a single Pt adatom on Ag(111) under 1.5% of biaxial compression; transition-state theory on PBEsol with r2SCAN+rVV10's prefactor (remark: not checked against measurements; only a scale, as the barrier is under 3 kT); hopping rate per path in the easiest direction at 25 °C: 2.6e+11 s⁻¹; hopping rate per path in the easiest direction at 100 °C: 3.8e+11 s⁻¹; hopping rate per path in the easiest direction at 250 °C: 6e+11 s⁻¹; hopping rate per path in the easiest direction at 400 °C: 7.6e+11 s⁻¹
substitutional Si on an Al site at the metastable Al-terminated θ-CuAl2(001)/Ta-terminated WC-type TaN(0001) coincidence interface, solute coverage 1 atom per 1.08 nm², 3:15 coincidence cell, 15° rotation, TaN strained 0.1% and -3.7%; r2SCAN (remark: this method missed its lab check; an idealized interface, with no sites tried inside the TaN; the clean interface may be only metastable; the fracture surfaces are metastable; the host has moments that may be an artifact; the conductor would break within itself first); change in ideal work of separation per segregant atom, Rice-Wang thermodynamic model, segregant on the CuAl2 fracture surface (negative if embrittling): -0.38 eV; areal change in work of separation caused by the solute (negative if embrittling), solute on the CuAl2 fracture surface: -0.06 J m⁻²
Ge4Se3S in P-1, Co in an interstitial position, ordered alloy; r2SCAN+rVV10 with HSE06 band edges (remark: a lower state may be missing; less sure for a partly filled d or f shell; a charge may not be stable); (+1/+2) CTL above the VBM: 0.17 eV; (+1/+2) CTL below the CBM: 1.28 eV; (0/+1) CTL above the VBM: 0.74 eV; (0/+1) CTL below the CBM: 0.72 eV; (-1/0) CTL above the VBM: 0.81 eV; (-1/0) CTL below the CBM: 0.65 eV
O2 adsorbed on fluorinated bixbyite Y2O3(111) with 9.3 F per nm², molecular adsorption, coverage 0.52 nm⁻²; r2SCAN+rVV10 (remark: one of several forms of this termination); d_min(O_ads-Y_surf): 2.78 angstrom; largest O-O bond length change upon adsorption: 0.000 angstrom
amorphous gallium-zinc oxide (5:1 Ga:Zn), O atom (neighbours Ga at 1.88 Å (which has 4 O), Ga at 1.90 Å (3 O), Zn at 2.03 Å (4 O), Ga at 2.21 Å (5 O); 2.71 Å from the defect) at interstitial H (charge -1; as H on metal; nearest metals Ga at 1.5 Å, Ga at 2.7 Å, Ga at 2.8 Å, Ga at 3.2 Å and Zn at 3.4 Å); LAK ΔSCF on r2SCAN geometries (remark: not checked against measurements; a learned potential made the glass; usually not the lowest form at this charge; without the cell's charged background, about 0.2 eV higher per unit of positive charge); O 1s XPS binding energy shift vs. the mean over O atoms in the defect-free film: 0.54 eV
Mn substituting for Ti at the (113) twin boundary in C54 TiSi2, substituting on the most compressed Ti site, one solute atom per 0.72 nm², with a the shortest axis and c the longest; r2SCAN (remark: not checked against measurements); impurity segregation energy with respect to a substitutional lattice site in bulk TiSi2 (negative if bound): 0.05 eV
a Si dangling bond (backed by two Si and one Ge) with B in place of the Si near the interface of HfO2/SiO2 on Si0.75Ge0.25(001) strained to Si, 0.5 Å into the Si0.75Ge0.25 from interface 1, the upper (001) face of Si0.75Ge0.25 against SiO2; r2SCAN (remark: one site in one model; the same calculation in HSE06 missed its lab check); thermodynamic charge transition level ε(0/-1) referenced to the Si0.75Ge0.25 valence band maximum: 0.42 eV
Al/Ru-terminated RuAl(110) with adsorbed CHC(CH)O; rev-vdW-DF2; d_min(C–Al), adsorbate C to surface Al: 2.12 angstrom; d_min(C–Ru), adsorbate C to surface Ru: 2.13 angstrom; adsorbate C–H bond length: 1.10 angstrom; longest carbon-carbon bond length in the adsorbate: 1.55 angstrom; adsorbate C–O bond length: 1.22 angstrom
initially bare 4H-SiC(11-20) after adsorption of 3.7 I per nm², removal of one surface atom as SiI(g), surface area of 1.07 nm² per cell; RPBE//r2SCAN+rVV10 (remark: not checked against measurements; an upper bound); lowest-energy removal cost among the sites examined, any ligands taken off the surface: 6.90 eV
HfO2 (hafnium dioxide) in Pca21, C–C complex (C_O–C_O), charge -2, at a 3-fold site of O and a 4-fold site of O, C1 symmetry, local vibrational mode: the 2nd highest of 2, an asymmetric Hf-C-Hf stretch; RPBE at r2SCAN's lattice (remark: its lab check passed, but had no case like this; may lie within the host's longitudinal optical band); mode frequency (harmonic): 810 cm^-1
amorphous indium-gallium oxide (2:1 In:Ga), In atom (bonded to 7 O; to 6 O without the defect; 2.86 Å from the defect) at interstitial H (charge -1; as a hydroxyl; nearest metals Ga at 2.4 Å, In at 2.5 Å, In at 2.7 Å, In at 2.7 Å and In at 2.8 Å); r2SCAN (remark: not checked against measurements; a learned potential made the glass; metals trap two of the electrons, and in HSE06 such forms are almost never as stable as charge +1; without the cell's charged background, about 0.2 eV higher per unit of positive charge; with the core hole its sign may differ); initial-state In 1s core-level shift (CLS) from the mean In binding energy in the defect-free film: -0.37 eV; change in the atom's initial-state In 1s binding energy on introducing the defect: 0.09 eV
hexagonal lanthanum(III) oxide, Si–vacancy complex (Si_La–Vac_O), charge state +3, on three O sites of coordination 4, 6 and 4, C1 site symmetry; r2SCAN; average Si–O bond length over 4 bonds to the defect Si: 1.666 angstrom; net spin magnetic moment: 0 Bohr magnetons
ZrN (zirconium mononitride) in Fm-3m, Nb in an interstitial position; PBEsol on r2SCAN geometries (remark: not checked against measurements); dissolution energy of Nb, referenced to bulk Nb: 10.26 eV
gas-phase proton-transfer reaction Ta(CH3O)Cl4 + CH3OH → Ta(CH3O)2Cl3 + HCl; ωB97M-V//ωB97X-D3(BJ) (remark: this method missed its lab check on transition metals' reaction enthalpies); reaction enthalpy ΔH_r (298 K): -28.1 kJ mol⁻¹; reaction free energy ΔG at 100 °C and 1 bar: -17.6 kJ mol⁻¹; reaction free energy ΔG at 200 °C and 1 bar: -14.6 kJ mol⁻¹; reaction free energy ΔG at 300 °C and 1 bar: -11.6 kJ mol⁻¹; reaction free energy ΔG at 400 °C and 1 bar: -8.7 kJ mol⁻¹
aqueous oxidation of the Ge-Ge bond of Ge(OGeH3)3-GeH3 (a cluster model of germanium under its native oxide) by H2O2, stepwise oxidation mechanism, 3 additional explicit waters, etchant concentration 1 mol/L; r2SCAN-D4/SMD//B3LYP-D4 (remark: this method missed its lab check; in ωB97M-V/SMD it lies below a neighboring minimum, so is no barrier from that side); G_rel of the 1st TS (Ge–O formation with 2-fold H transfer, 25 °C, separated reactants as reference): 56.2 kJ mol⁻¹
SiO2 on the polar faces of Al0.25Ga0.75N, O atom (bonded to 1 Si at 1.60 Å and 1 Ga at 1.81 Å with an angle of 120°; 3.1 Å from the defect's centre; 0.9 Å into the amorphous SiO2 from the interface at the metal face (0001) of Al0.25Ga0.75N) at a Ga dangling bond (backed by three N) (charge 0; spin moment 1 μB; 0.5 Å into the Al0.25Ga0.75N from the interface at the metal face (0001) of Al0.25Ga0.75N) in a stack; r2SCAN ΔSCF on HSE06 geometries (remark: atoms' shifts narrowly missed their lab check; one small model of the interface; the mean of any spin-split line); O 1s core-level shift with respect to the mean binding energy in the interior of a-SiO2 without the defect: -1.66 eV
isolated Cr adatom at the A-type step (square microfacet) of Al(111); RPBE (remark: the same calculation in r2SCAN+rVV10 missed its lab check on metal adatoms); E_ads at the step foot (vs. free atom, negative = bound): -2.632 eV
additional H atom in a-Ta4N, in one cell, at the highest saddle of the easiest endless path, with nearby atoms Ta 1.79, Ta 1.92, Ta 1.98, N 2.04 Å away, without zero-point energy; r2SCAN (remark: not checked against measurements; for H in metallic glasses such barriers are mostly above the measured ones; a learned potential made the glass); overall activation barrier per atom for permeation from H2 in the gas phase: 0.13 eV; diffusion activation energy E_D: 0.73 eV
amorphous Ga-Zn oxide (Ga:Zn = 1:1), O atom (neighbours Ga at 1.84 Å (which has 4 O), Ga at 1.86 Å (5 O), Zn at 1.95 Å (3 O); 3.84 Å from the defect) at an O vacancy holding one H (charge 0; as H on metal; the missing O was bonded to 1 Ga and 2 Zn; nearest metals Ga at 1.7 Å, Zn at 2.0 Å, Zn at 2.1 Å, Ga at 2.9 Å and Zn at 3.3 Å); LAK on r2SCAN geometries (remark: not checked against measurements; a learned potential made the glass; it may ionize in a larger cell; this form is never the stable one in HSE06); ¹⁷O isotropic hyperfine coupling constant: -42.0 MHz; smallest-magnitude principal component of the oxygen-17 hyperfine interaction: -35.6 MHz; intermediate-magnitude ¹⁷O A-tensor principal component: -35.9 MHz; principal ¹⁷O HFCC (largest in magnitude): -54.4 MHz
Y interstitial in a-La2O3, total charge +3, sample mean over the set of cells; DD-PBE0 on r2SCAN geometries (remark: not checked against measurements; a learned potential made the glass; a saddle is unconfirmed; the glass settles at the lowest site, which raises the barrier; a lower path may be missing); barrier for 10 Å migration out of its deepest site: 5.85 eV
amorphous In2O3, O atom (bonded to 4 In; 3.54 Å from the defect) at an O vacancy (charge 0; the missing O was bonded to 3 In; nearest metals In at 1.8 Å, In at 2.0 Å, In at 2.6 Å, In at 3.5 Å and In at 3.8 Å); r2SCAN (remark: not checked against measurements; a learned potential made the glass; the structure isn't a minimum in HSE06; with the core hole its sign may differ); initial-state O 1s core-level shift (CLS) from the mean O binding energy in the defect-free film: 0.11 eV; change in the atom's initial-state O 1s binding energy on introducing the defect: 0.14 eV
CaF2 in Fm-3m, Li on Ca's site; HSE06 (remark: the carriers may be the host's own; a charge may not be stable; the host's gap may be too narrow; not checked against measurements); (0/+1) CTL above the VBM: 0.91 eV
zinc-blende GaAs in F-43m, Si on As's site next to a vacancy of Ga, charge -2, C3v symmetry, local vibrational mode: the only one, 2-fold degenerate; r2SCAN (remark: a nearby empty level may soften the modes too much); mode frequency (harmonic): 376 cm^-1; harmonic vibrational frequency (64-site supercell, single k-point): 377 cm^-1; harmonic frequency with the defect's ²⁸Si replaced by ³⁰Si: 366 cm^-1
Ru substituting for Ni at the Σ7 (321)[-111] symmetric tilt grain boundary in CsCl-type NiAl, 1.09 solute atoms per nm²; LAK + Landauer transport (remark: the same calculation in r2SCAN missed its lab check on pure metals' clean boundaries; may not be converged); increase in resistance-area product over the clean boundary: 0.104 fΩ m²; resistance-area product: 0.895 fΩ m²; mean electron reflection probability: 48.3 %; Landauer conductance per unit cross-sectional area: 0.5394 ×10¹⁵ S/m²